First-principles data

## otherwise clean Si(001)-(2×1) with one subsurface As atom directly below the reaction site, reaction H* + H* → H2(g) (recombinative desorption) at neighbouring atoms of two dimers in one row (Si-H and Si-H), A = 2.36 nm² per surface cell
rev-vdW-DF2//r²SCAN+rVV10 results
remark: not checked against measurements; a bare dimer is flat rather than buckled in some state; includes a rearrangement after desorption
E_des (product): -0.53 eV

## amorphous HfO2 with 6.7 OH/nm², tetrakis(dimethylamido)hafnium adsorbed on a full inhibitor layer of trimethoxy(phenyl)silane (bound by SiPh(OMe)3 + H* → SiC8H11O2* + CH4O; 2.5 per nm²), less one molecule per cell,, surface cell area 1.19 nm², p = 10 Pa
transition-state theory on ωB97M-V//r²SCAN+rVV10 results
remark: not checked against measurements; one patch of a glass that a learned potential made; the reference layer relaxed to a lower form; with estimated vibrations
lg θeq for molecular adsorption at 250 °C, with no reactions considered: -5.4

## cluster of 6 Ag atoms on a 4H-SiC(0001) surface whose top-layer Si atoms are each terminated by a single H, prior to any reaction with the substrate
r²SCAN+rVV10 results
remark: this method missed its lab check; a larger cell may hold a lower, longer shape
energy of the heaped or upright form less the flat-lying form: -0.03 eV

## gas-phase dissociation CH2=CF⁻ → CF⁻ + CH2, parent molecule: 1-fluorovinyl radical
ωB97M-V//ωB97X-D3(BJ) results
remark: not checked against measurements
dissociation energy at 0 K: 6.45 eV

## wurtzite GaN with 4.17% Zn and 4.17% Ge on the cation sublattice, zero stress, one Ga44Zn2Ge2N48 special quasirandom structure (SQS)
LDA results
remark: not checked against measurements
ε11^S (static, ⊥ c): 9.84
static dielectric constant parallel to c at constant strain, ε∥^S: 10.83

## Gd-doped tetragonal (P42/nmc) ZrO2 with Gd on 6.25% of cation sites and compensating vacancies on 1.56% of O sites, lattice-matched to the polar phase's (111) plane under +2% biaxial strain, own minimum-energy orientation, cation disorder from a single Zr30Gd2O63 SQS
LDA results
remark: not checked against measurements; the tetragonal cell is distorted, and is tetragonal only on average
tr(ε∞)/3: 5.45

## bare TiN(100), bis(cyclopentadienyl)ruthenium adsorbed on a full inhibitor layer of trimethoxy(propyl)silane (bound by Si(nPr)(OMe)3 → SiC5H13O2* + CH3O*; 1.7 per nm²), 1.78 nm² cell
r²SCAN+rVV10 results
closest approach of the molecule's H to any inhibitor O atom: 2.15 Å
vertical position of the precursor's Ru atom relative to the topmost non-hydrogen atom of the unperturbed layer, positive above: 1.2 Å
net Bader charge of the adsorbed molecule: -0.01 e

## reaction Ru(Me-amd)2(CO)2(g) + 2 AlH3(N(CH3)3)(g) → Ru(s) + 2 AlH2(Me-amd)(g) + 2 N(CH3)3(g) + 2 CO(g) + H2(g), Me-amd: N,N'-dimethylacetamidinate
r²SCAN+rVV10//rev-vdW-DF2 results
remark: this method missed its lab check, putting depositions too far uphill
ZPE-uncorrected reaction energy (electronic energies only): 0.80 eV
Gibbs reaction energy at 200 °C, all gases at 1 bar each: -2.28 eV
Gibbs reaction energy at 300 °C, all gases at 1 bar each: -2.86 eV
Gibbs reaction energy at 400 °C, all gases at 1 bar each: -3.43 eV

## WF* + * → W* + F* on Si-terminated tetragonal WSi2(112), with * a surface site
harmonic transition-state theory on r²SCAN+rVV10//rev-vdW-DF2 results
remark: the same calculation in rev-vdW-DF2 missed its lab check on barriers
log10 k_fwd (s⁻¹) at 200 °C: 0.9
log10 k_fwd (s⁻¹) at 300 °C: 2.9
log10 k_fwd (s⁻¹) at 400 °C: 4.3
log10 of the site-normalized backward rate constant in s⁻¹ at unit coverages, 300 °C: 7.6

## clean 2-layer Ge/Si(001)-2×1, reaction SiH2Cl2(g) → SiHCl2* + H* (dissociative adsorption) at the two atoms of one dimer (bare Ge and bare Ge), A = 2.36 nm² per surface cell
RPBE//r²SCAN+rVV10 results
remark: r2SCAN+rVV10 missed its lab check on barriers
activation energy with respect to the adsorbed reactant: 0.69 eV
ETS − E(separated reactants): 0.87 eV
reverse barrier: 1.64 eV
maximum uphill energy along the reaction pathway, from any state to any later one: 0.87 eV

## gas-phase ion-pair formation e⁻ + Hdmae → NMe2⁻ + CH2CH2OH⁺ (rearranged) + e⁻, parent molecule: 2-dimethylaminoethanol
B2GP-PLYP-D3(BJ)//ωB97X-D3(BJ) results
remark: not checked against measurements
thermodynamic energy threshold E_thr at 0 K: 9.22 eV

## (102) twin boundary in monoclinic ZrO2
GGA-PBEsol results
remark: not checked against measurements
separation work: 1.80 J/m2

## third transition state in the aqueous cleavage of the Si-O bond of Si(NH2)3-OSiH3 (a cluster model of silicon oxynitride) by H3PO4, 3 further explicit waters, etchant at 1 mol/L, associative path; at this point: Si-O breaks
B3LYP-D4/C-PCM results
Si(central)–O(leaving) bond length: 2.440 Å
magnitude of the unstable-mode frequency: 89 1/cm

## wz-GaN with a cation-site La concentration of 16.7%, (0001) film, -3% biaxial strain, one Ga40La8N48 SQS, lowest-barrier unconstrained switching path found, 48 f.u.
r²SCAN+rVV10 results
volume per cation at the transition state: 24.64 Å3
lattice parameter ratio c/a of the transition-state structure: 1.714
calculated energy gap (at the transition state): 1.52 eV

## O vacancy in a stack of orthorhombic Hf0.5Zr0.5O2 between W(001) electrodes with 6.0 more O per nm², in orthorhombic Hf0.5Zr0.5O2, 3.9 Å from the outermost electrode plane at interface 2, site coordinated by 2 Hf and 1 Zr, 7.5×10¹³ cm⁻²
r²SCAN results
remark: one site in one model; includes a wider rearrangement of the stack; not checked against measurements
E_f at the electrode's EF (O2 molecule reference): 4.23 eV
reaction energy for O scavenging from this site by the electrode, interstitial incorporation in its interior (negative = exothermic): 4.13 eV
energy change on moving this site's O atom to the closer interface (negative if energetically favorable): 0.99 eV

## gaseous WF5⁻, anion of: tungsten pentafluoride
ωB97M-V//ωB97X-D3(BJ) results
multiplicity of the electronic ground state: 3

## the reaction Ni(tmeda)Cl2* → Ni(CH3N(CH2)CH2CH2N(CH3)CH3)Cl2* + H* on Al/Ni-terminated NiAl(110) precovered with 6.1 Cl per nm², 1.64 nm² cell, tmeda: tetramethylethylenediamine
harmonic transition-state theory on RPBE//rev-vdW-DF2 results
remark: the search may have missed a lower arrangement of the layer; the barrier may be too low, as DFT didn't follow the whole path; any barrier to entering the layer is left out; may be too fast, as any rise to the separated fragments isn't counted; may be bound too weakly, as this method favours another spin
log10 of the reactive sticking coefficient at 300 °C, neglecting site blocking by the layer: -16.5

## organosilicate glass (SiCOH) with one methyl group to each Si (modelled as Si22C22O33H66), reaction Si-CH3 + H2 → Si-H + CH4 of one molecule with one Si-CH3 bond, at one 1.85 Å bond picked for a low transition state, with the attacked Si bonded to 2 O and 2 C, and the leaving C to 3 H and 1 Si at angles of 111°, 111° and 113° to the bond, in the product
r²SCAN+rVV10 results
remark: the glass is a bond-switching model
net Bader charge of the silicon atom under attack: 3.01 e
Bader charge on the attacking H atom of the molecule: -0.67 e

## gas-phase dissociative electron attachment e⁻ + GaMe(O2CH) → Ga(O2CH) + CH3⁻
PBE0-D3(BJ)//ωB97X-D3(BJ) results
remark: not checked against measurements
thermodynamic energy threshold E_thr at 0 K: 1.15 eV

## bare Ge(100), with buckled dimers (p(2×2)), C atom (bonded to 2 C and N) of intact adsorbed aniline, coverage 0.78 per nm²
r²SCAN ΔSCF on r²SCAN+rVV10 geometries results
remark: not checked against measurements; less sure, as electrons probably drifted into a level that the hole pulls down
ΔEB(C 1s) relative to C bound to N and 2 C in aniline(g): -0.19 eV
final-state (screening) part of the C 1s shift (relative to C bonded to N and 2 C in gaseous aniline): -1.92 eV

## cyclo[CH(SiCl3)CHCHCHCH] adsorbed on Si-terminated ZrSi2(021) (axes c < a < b)
r²SCAN+rVV10//rev-vdW-DF2 results
remark: the same calculation in rev-vdW-DF2 missed its lab check on binding energies
harmonic Gibbs free energy of adsorption at 10 Pa and 200 °C: -0.18 eV
harmonic Gibbs free energy of adsorption at 10 Pa and 300 °C: 0.12 eV
harmonic Gibbs free energy of adsorption at 10 Pa and 400 °C: 0.43 eV

## an isolated pair of neutral N and Al atoms, lowest electronic state found, positive if the Al end is positive
scalar-relativistic r²SCAN results
μ at 1.3 Å separation: 3.55 D
μ at 1.4 Å separation: 3.88 D
μ at 1.5 Å separation: 2.51 D

## amorphous SiO2 with 4.1 OH/nm², imidazole adsorbed, surface cell area 1.45 nm², p = 10 Pa
transition-state theory on ωB97M-V//r²SCAN+rVV10 results
remark: not checked against measurements; one patch of a glass that a learned potential made; the slab has a lower form
lg θeq for molecular adsorption at 250 °C, with no reactions considered: -1.2

## N1 W1 (space group #221), migration of the fluorine interstitial, at rest F takes a site of N and pushes that atom out, under 1 bar of F2, as if the solution stayed dilute and no compound formed
r²SCAN+rVV10 + harmonic transition-state theory on rescaled r²SCAN geometries and vibrations results
remark: not checked against measurements; the lowest interstitial has a host atom off its site, which may take a high barrier to reach; in the undisturbed crystal it would dissolve less, bind to vacancies much more strongly and perhaps move faster; a lower path may have been missed; reaching this path from the most stable site may cost more; beyond the dilute limit, so only a formal value
log10 permeability in atoms/(m·s) at 100 °C: -29.2
log10 permeability in atoms/(m·s) at 400 °C: -8.3
log10 permeability in atoms/(m·s) at 800 °C: 1.5

## O adatom on Mo(110) already carrying 2.7 N(CH3)2 species/nm², in-plane cell area 1.12 nm²
optB88-vdW//rev-vdW-DF2 results
remark: the same calculation in rev-vdW-DF2 missed its lab check on clean surfaces
formation energy w.r.t. H2O(g) + H2(g): -1.96 eV
adsorption energy penalty vs. the clean surface (positive = weaker binding): -0.05 eV

## body-centered cubic Li
LAK results
remark: not checked against measurements
spin-summed Fermi surface area: 31.6 Å⁻²
average Fermi velocity: 9.95 ×10⁵ m/s
N(EF): 0.416 states/(eV atom)

## AlN(0001) with every outermost Al atom capped, 75% by NH2 and 25% by NH3, reaction Ru(dmbd)(CO)3 → Ru(dmbd)(CO)2* + CO (Ru(dmbd)(CO)3 = tricarbonyl(2,3-dimethylbutadiene)ruthenium), surface cell area 1.00 nm², p = 10 Pa
transition-state theory on HSE06-D3(BJ)//r²SCAN+rVV10 results
remark: r2SCAN+rVV10 missed its lab check on sticking probabilities; a lower path may exist; the polar slab has an unscreened field; the saddle may be that of another motion
lg(r_net / s⁻¹) per site, competing pathways excluded, T = 150 °C: -14.7
lg(r_net / s⁻¹) per site, competing pathways excluded, T = 250 °C: -11.9
lg(r_net / s⁻¹) per site, competing pathways excluded, T = 350 °C: -9.9
lg(r_net / s⁻¹) per site, competing pathways excluded, T = 450 °C: -8.5

## α-Al2O3 (space group R-3c), interstitial Ru, in the lowest form on its migration path
GGA-PBEsol results
remark: a rival form or path lies close; the supercell may bias an open shell's anisotropy; not checked against measurements
minimum principal component of the elastic dipole tensor, charge state +1, Fermi level at the valence band maximum (positive for expansion): 17.7 eV
middle principal elastic dipole moment at charge +1, Fermi level at VBM (sign convention: positive expands the crystal): 19.7 eV
maximum principal elastic dipole, charge +1, EF − E_VBM = 0 (positive for expansion): 34.6 eV

## adsorbed cyclic C(CHCH3)CHCHCHCH on the IrAl(110) surface exposing both Al and Ir
detailed balance with unit sticking on optB88-vdW//rev-vdW-DF2 results
remark: the same calculation in rev-vdW-DF2 missed its lab check on binding energies
log10 k_des(200 °C) in s⁻¹: -4.1
log10 k_des(300 °C) in s⁻¹: -0.2
log10 k_des(400 °C) in s⁻¹: 2.6

## neutral Bi atom interacting with a second neutral Bi atom in vacuum, lowest-lying state found, unrestricted orbitals
scalar-relativistic ωB97M-V results
remark: unlike r2SCAN's
net unpaired electron count at an internuclear distance of 0.7 Å: 4

## Ge(001)-(2×1) with all other surface sites capped by H, reaction H* + Cl* → HCl(g) (recombinative desorption) at the two atoms of one dimer (Ge-H and Sn-Cl), A = 2.56 nm² per surface cell
transition-state theory on HSE06-D3(BJ)//r²SCAN+rVV10 with a ωB97M-V cluster correction results
remark: r2SCAN+rVV10 missed its lab check on barriers; the products lie above the transition state
log10(k/s⁻¹) at 300 °C: -3.7
log10(k/s⁻¹) at 400 °C: -1.2
log10(k/s⁻¹) at 500 °C: 0.6

## an isolated pair of neutral Ti and Lu atoms, lowest electronic state found, classical scattering by the repulsive part of the potential, by centre-of-mass energy
scalar-relativistic PBE0 results
remark: not checked against measurements
momentum-transfer cross section at 100 eV: 4.01 Å²
momentum-transfer cross section at 300 eV: 2.55 Å²
momentum-transfer cross section at 1000 eV: 1.44 Å²
momentum-transfer cross section at 3000 eV: 0.769 Å²